Computed values

- triclinic ordered Hf0.375Zr0.625N (P-1, no. 2), substitutional S impurity at the N site (S_N) (site 2 of 4), site fraction 1/16: HSE06 (remark: doubtful: it includes the strain energy of another functional's geometry) substitution energy E_sub 2.4 eV
- rhombohedral Zr2Ta3C5 (R-3m, no. 166): r²SCAN+SOC (remark: doubtful: it includes the strain energy of another functional's geometry) formation enthalpy -0.9 eV per atom
- tetragonal Y2ZrPd9 (P4/mmm, no. 123), neutral Pd vacancy (V_Pd) (site 2 of 4), supercell of 24 atoms: GGA-PBEsol density of electronic states g(E) within roughly 0.4 eV on either side of the Fermi level 0.362 states/eV per atom
- InAlBP3 (Imm2), (010) surface, 9.2 Å film: HSEsol CBM depth below vacuum 4.9 eV
- tetragonal Ti2PtSi2 (P4/mbm, no. 127), (100) facet, slab thickness = 6.2 Å: HSE06 (remark: doubtful: it includes the strain energy of another functional's geometry) surface energy γ 2.2 J m-2
- monoclinic Ca3PtPd2Ni6 (C2/m, no. 12), substitutional Co impurity at the Ni site (Co_Ni), site fraction 1/18: r²SCAN a-axis lattice constant 8.694 Å, lattice parameter b 5.044 Å, unit cell dimension c 8.997 Å, average bond length at the dopant site (7 nearest neighbors) 2.534 Å, relative change in volume per atom 0.363 %
- ScAu5 (P-62m), Cd substituting for Au (next to 10 Au and 2 Sc), 1 in 30: GGA-PBEsol substitution energy E_sub -0.2 eV
- TiNbPdZn (P4mm), (110) surface, 5.9 Å film: HISS+SOC calculated bandgap 0.0 eV
- rhombohedral Mg4Au3As (R-3m, no. 166): GGA-PBEsol density of electronic states g(E) within roughly 0.4 eV on either side of the Fermi level 0.276 states/eV per atom
- Mg2CdZnO4 (Cm), neutral Cd-on-Zn antisite, 32-atom cell: GW (G₀W₀@PBEsol) calculated widest band gap in the vicinity of the Fermi level 2.341 eV, calculated HOMO-LUMO gap 2.341 eV
- tetragonal MgY3Ag4 (P4/mmm, no. 123), neutral Ag vacancy (V_Ag), supercell of 32 atoms: r²SCAN largest displacement of a host atom 0.148 Å
- InGa3N4 (Pmm2), neutral Ga-on-In antisite, 32-atom cell, from the pure elements: LDA (remark: doubtful: it includes the strain energy of another functional's geometry) E_f -1.1 eV
- tetragonal Zr2ZnIn (P4/mmm, no. 123): r²SCAN+D3(BJ) V/N 20 Å³ per atom
- rhombohedral Ca2Pd3Si (R-3m, no. 166), substitutional Ga impurity at the Si site (Ga_Si), site fraction 1/4: HSE06 substitution energy E_sub 0.0 eV
- tetragonal InAl2P2As (I-4m2, no. 119), (100) facet, slab thickness = 8.0 Å: HISS calculated min. direct gap 2.698 eV
- monoclinic In3Au2SbP4 (Cm, no. 8): MACE-MPA-0 (machine-learned potential) compression modulus 63 GPa
- HfFeB4 (Cmmm): MACE-MPA-0 (machine-learned potential) G_Hill 193.0 GPa, Hill Young's modulus EH 477.3 GPa, ν_VRH 0.237, polycrystalline longitudinal sound velocity 7.876 km/s, polycrystalline shear wave velocity 4.626 km/s, θD from the mean sound velocity 747.5 K
- RuCo2Ag (P3m1), (11-20) surface, 5.3 Å film: HSE06 magnetic moment per atom 1.4 μB/atom
- tetragonal CsAuH3 (I4/mmm, no. 139): BEEF-vdW (remark: doubtful) electron band mass 0.45 m₀
- MgCu9Sn2 (C2/m): GGA-PBEsol density of electronic states g(E) within roughly 0.4 eV on either side of the Fermi level 0.340 states/eV per atom
- orthorhombic TaCuGaAl (Pmmm, no. 47), neutral Ga-on-Cu antisite (Ga_Cu), vs. pure elements, 32 atoms/cell: r²SCAN E_f 0.3 eV
- monoclinic IrSiTe (P21/c, no. 14), (100) facet, slab thickness = 11.5 Å: PET-OMat-S+D3(BJ) (machine-learned potential) surface energy γ 1.3 J m-2
- Ca3InGa, (001) film, about 8 Å thick ({110} on the underlying tetragonal axes), with Li for the outermost Ca: r²SCAN work function Φ 3.6 eV
- hexagonal NaO (P63/mmc, no. 194), (11-20) facet, slab thickness = 9.2 Å: MACE-MPA-0 (machine-learned potential) surface energy γ 0.7 J m-2